Within PET-OMAD-S (machine-learned potential), MgScPtCu (space group F-43m) is found to have a polycrystalline longitudinal sound velocity of 4.360 km/s, a polycrystalline transverse sound velocity of 2.155 km/s and an elastic Debye temperature θD of 285.7 K. AlTe (space group Fm-3m, cubic) ([001] axis strained uniaxially by +1.5%) was studied in SCAN, where its density of states N(E) averaged over approximately EF ± 0.2 eV equals 0.421 states/eV per atom, its ⟨vF⟩ equals 10.24 10⁵ m/s, its strain energy equals 1.425 meV atom⁻¹ and its σ (uniaxial, tension positive) equals 1.367 GPa. Sc2YAl3N6 (space group P3m1, trigonal) was studied in PET-MAD-S 1.6 (machine-learned potential), where its heat of formation equals -1.67 eV/atom. GaAl3P3Sb (space group Cm, monoclinic) (under an applied pressure of 4 GPa) was studied in GFN1-xTB (tight binding), where its volume equals 21.3 Å³/atom. Within optB88-vdW, Hf2ZrS4Te2 (space group P3m1, trigonal) is found to have a density of states N(E) averaged over approximately EF ± 0.2 eV of 0.265 states/eV per atom. Ca2NiPt3 (space group R-3m, rhombohedral) was studied in SCAN+rVV10, where its density of states N(E) averaged over approximately EF ± 0.2 eV equals 0.741 states/eV per atom. Within evGW0@r2SCAN, SrCa2F6 (space group P-31m) is found to have a theoretical minimum direct band gap of 10.94 eV. Within r2SCAN meta-GGA, LiCuHfBr6 (space group R3, rhombohedral) (remark: doubtful) is found to have a conduction-band effective mass of 1.72 mₑ.